Computed values

r2SCAN meta-GGA run on monoclinic CrVGe2 (space group P2_1/c) finished: crystallographic density D_x = 6.71 g/cm³, formation energy ΔE_cp relative to the most competing phases = 32 meV atom⁻¹, cohesion energy = 4.12 eV/atom, density of states at the Fermi level = 0.33 per eV per atom
r2SCAN+U run on hexagonal CuO (space group P6_222) finished: crystallographic density D_x = 6.73 g/cm³, formation energy ΔE_cp relative to the most competing phases = 80 meV atom⁻¹; vs measured: CuO (monoclinic, C2/c): density = 6.4 g/cm³ (298 K)
r2SCAN+rVV10 run on triclinic InCuBi2O6 (space group P-1) finished: crystallographic density D_x = 8.60 g/cm³, formation energy ΔE_cp relative to the most competing phases = 68 meV atom⁻¹, cohesion energy = 4.17 eV/atom
r2SCAN meta-GGA run on monoclinic RuZr2O6 (space group P2_1/c) finished: crystallographic density D_x = 6.07 g/cm³, formation energy ΔE_cp relative to the most competing phases = 102 meV atom⁻¹, cohesion energy = 6.65 eV/atom
r2SCAN meta-GGA run on orthorhombic ordered Cs0.125K0.75Na0.125Ge0.5Si0.5 (space group Pbca) finished: crystallographic density D_x = 2.50 g/cm³, formation energy ΔE_cp relative to the most competing phases = 5 meV atom⁻¹, cohesion energy = 2.79 eV/atom
r2SCAN meta-GGA run on orthorhombic Cu2Hf (space group Cmme), spin-restricted finished: crystallographic density D_x = 11.36 g/cm³, cohesion energy = 4.85 eV/atom, density of states at the Fermi level = 0.538 per eV per atom
r2SCAN meta-GGA run on trigonal W2NbAl6O9 (space group P-3), spin-restricted finished: crystallographic density D_x = 7.03 g/cm³, cohesion energy = 6.48 eV/atom, density of states at the Fermi level = 0.143 per eV per atom
r2SCAN meta-GGA run on triclinic Zn2FeEr (space group P-1) finished: crystallographic density D_x = 8.42 g/cm³, formation energy ΔE_cp relative to the most competing phases = 52 meV atom⁻¹, density of states at the Fermi level = 0.51 per eV per atom
r2SCAN meta-GGA run on orthorhombic FeTeSe (space group Pmn2_1) finished: crystallographic density D_x = 6.51 g/cm³, formation energy ΔE_cp relative to the most competing phases = 114 meV atom⁻¹, cohesion energy = 3.32 eV/atom, density of states at the Fermi level = 0.31 per eV per atom
r2SCAN meta-GGA run on trigonal Ti4MgLiK3Te9 (space group P3m1) finished: crystallographic density D_x = 4.65 g/cm³, formation energy ΔE_cp relative to the most competing phases = 46 meV atom⁻¹, cohesion energy = 3.51 eV/atom
r2SCAN meta-GGA run on rhombohedral Al2B (space group R-3m) finished: crystallographic density D_x = 2.85 g/cm³, formation energy ΔE_cp relative to the most competing phases = 62 meV atom⁻¹, cohesion energy = 4.43 eV/atom, density of states at the Fermi level = 0.25 per eV per atom
r2SCAN meta-GGA run on monoclinic TiGeRuO6 (space group P2_1) finished: crystallographic density D_x = 5.80 g/cm³, formation energy ΔE_cp relative to the most competing phases = 10 meV atom⁻¹, cohesion energy = 5.65 eV/atom
r2SCAN+U run on monoclinic Fe2O5Te (space group P2_1/c) finished: crystallographic density D_x = 5.24 g/cm³, formation energy ΔE_cp relative to the most competing phases = 1 meV atom⁻¹
r2SCAN meta-GGA run on monoclinic Sr3O7 (space group C2) finished: crystallographic density D_x = 4.30 g/cm³, formation energy ΔE_cp relative to the most competing phases = 71 meV atom⁻¹, cohesion energy = 4.35 eV/atom
r2SCAN meta-GGA run on SrMo2O6 (space group P4/m) finished: crystallographic density D_x = 5.36 g/cm³, formation energy ΔE_cp relative to the most competing phases = 99 meV atom⁻¹, cohesion energy = 5.80 eV/atom, density of states at the Fermi level = 0.17 per eV per atom
r2SCAN meta-GGA run on orthorhombic AlTe2I (space group I2_12_12_1) finished: crystallographic density D_x = 4.21 g/cm³, formation energy ΔE_cp relative to the most competing phases = 152 meV atom⁻¹, cohesion energy = 2.70 eV/atom